Simulation summary

Y–Hf pair (neutral atoms, isolated), head-on approach along the lowest potential curve found, at the stated c.m. energy by scalar-relativistic PBE0 (remark: not checked against measurements) -> distance of closest approach (at 300 eV) 0.934 Å, distance of closest approach (at 1000 eV) 0.692 Å, distance of closest approach (at 3000 eV) 0.512 Å
the gas-phase reaction GaMe2(StBu) → GaMe2 + StBu by a collision-limit estimate on ωB97M-V//PBE0-D3(BJ) (remark: not checked against measurements) -> log10 of an upper bound on the high-pressure rate constant in s⁻¹ (200 °C) -19.4, log10 of an upper bound on the high-pressure rate constant in s⁻¹ (300 °C) -12.6, log10 of an upper bound on the high-pressure rate constant in s⁻¹ (400 °C) -7.9
gas-phase dissociation SiCl2(NHMe2) → SiCl2 + HNMe2 by ωB97M-V//ωB97X-D3(BJ) (remark: not checked against measurements) -> bond dissociation energy at 0 K 1.17 eV
a-InGaO (In:Ga = 1:2), O atom (bonded to 1 In and 2 Ga; 3.16 Å from the defect) at an O vacancy holding one H (charge -1; as H on metal; the missing O was bonded to 2 In and 1 Ga; nearest metals Ga at 1.5 Å, In at 2.0 Å, In at 2.4 Å, Ga at 3.0 Å and Ga at 3.4 Å) by LAK on r2SCAN geometries (remark: such values missed their lab check; a learned potential made the glass; metals trap two of the electrons, and in HSE06 such forms are almost never as stable as charge +1) -> quadrupole coupling C_Q of ¹⁷O 5.94 MHz
Y-doped wurtzite AlN with Y on 50% of cation sites, no applied stress, one SQS realization with cell contents Al₂₄Y₂₄N₄₈, uniformly poled (one domain) by DFT-PBEsol (remark: not checked against measurements) -> elastic constant C11 202 GPa, elastic constant C12 128 GPa, elastic constant C13 112 GPa, elastic constant C33 160 GPa, elastic constant C44 74 GPa
Gd-doped wurtzite Al₀.₇₅Sc₀.₂₅N with Gd on 16.7% of cation sites, stress-free, one Al₂₈Sc₁₂Gd₈N₄₈ SQS, most favourable unconstrained ferroelectric reversal path identified in a cell of 48 f.u. by r2SCAN+rVV10 (remark: not checked against measurements) -> switching barrier 48.6 meV per formula unit
Ca-doped tetragonal (P42/nmc) Hf₀.₅Zr₀.₅O₂ with Ca on 3.12% of cation sites and compensating vacancies on 1.56% of O sites, -3% biaxial strain relative to the polar phase's (111) plane, lowest-energy orientation for this phase, one Zr₁₆Hf₁₅CaO₆₃ SQS cell by r2SCAN+rVV10 (remark: this method missed its lab check; the tetragonal cell is distorted, and is tetragonal only on average) -> energy relative to the polar Pca21 film -23.9 meV per formula unit
the gas-phase dissociative electron attachment e⁻ + CoF2(OH) → CoF2⁻ + OH by CCSD(T)//ωB97X-D3(BJ) (remark: not checked against measurements; spin-contaminated) -> thermochemical threshold energy at 0 K 0.35 eV
CaSi (Cmcm), Ca on Si's site by DFT (r2SCAN) -> relaxation volume (192-site supercell) 27.3 Å³, distance from the defect atom to the nearest Si atom 2.80 Å, displacement of the Ca defect atom from the center of its site 0.26 Å, Bader charge of the Ca defect atom 0.46 e
gas-phase dissociation Ni(CO)3(py)⁺ → Ni(CO)3⁺ + pyridine, py: pyridine by ωB97M-V//ωB97X-D3(BJ) (remark: not checked against measurements; far from the other functionals; the double hybrid and the other functionals disagree) -> dissociation energy at 0 K 1.81 eV
diamond cubic Si (Fd-3m), Al on Si's site next to Al on Si's site, charge -1, spin 1/2, about D3d symmetry, nucleus: Al with 3 Si at 2.40 to 2.41 Å and 1 Al at 2.64 Å, part of the defect and with the most spin, mean of 2 alike by hybrid DFT (HSE06) -> quadrupole coupling eQVzz/h of ²⁷Al 11.8 MHz, field-gradient asymmetry η 0.00, net spin on the atom (in its Voronoi cell) 0.281 electrons, net s spin on the atom (in its PAW sphere) 0.006 electrons, net p spin on the atom (in its PAW sphere) 0.086 electrons, net d spin on the atom (in its PAW sphere) 0.005 electrons
a-MoO₃ with 4.1 OH/nm² (Mo native oxide model), reaction MoO2Br2 → MoO2Br* + Br*, 1.46 nm² periodic slab model by optB88-vdW//r2SCAN+rVV10 (remark: not checked against measurements; one patch of a glass that a learned potential made) -> reaction energy (from the separated reactants to the adsorbed products) -0.67 eV
Li–Sc pair (neutral atoms, isolated), lowest electronic state found, unrestricted calculation by scalar-relativistic CCSD(T) (remark: unlike r2SCAN's) -> net number of unpaired spins (0.15 Å apart) 2
single Sr impurity atom in fluorosilicate glass (FSG) (SiOF) with 7% F, total charge +2, EF halfway between the band edges, sample mean over cells with the metal at each cell's lowest-energy site by DD-PBE0 on r2SCAN geometries (remark: not checked against measurements; the glass is a bond-switching model) -> solution energy (against a free Sr atom) -5.16 eV
amorphous HfO2 with 6.7 OH per nm², reaction [C4H7O2]* + HfCp(NMe2)3 → NMe2* + [C4H7O2]Hf(C5H5)(NMe2)2* (HfCp(NMe2)3 = (cyclopentadienyl)tris(dimethylamido)hafnium) at a full inhibitor layer of butanoic acid (bound by nPrCOOH + OH* → C4H7O2* + H2O; 5.0 per nm²), less one molecule per cell,, 1.19 nm² cell, gas at 10 Pa by transition-state theory on optB88-vdW//r2SCAN+rVV10 (remark: not checked against measurements; from a constrained structure, not a true saddle; one patch of a glass that a learned potential made; with estimated vibrations) -> log10 of the rate constant of the reaction from the adsorbed state in s⁻¹ (250 °C) -30.4
N on O's site in amorphous InGaZnO4 of low density (5.53 g/cm³), at an O site originally bonded to Zn at 1.98 Å, In at 2.15 Å, In at 2.40 Å, In at 2.40 Å by HISS (remark: a learned potential made the glass; not checked against measurements, and a related check on crystals missed; a single hole may be bound too weakly; one site in one model) -> transition level below conduction band (+1/0) 0.22 eV, transition level below conduction band (0/-1) 0.81 eV, transition level above valence band (+1/0) 3.22 eV, transition level above valence band (0/-1) 2.64 eV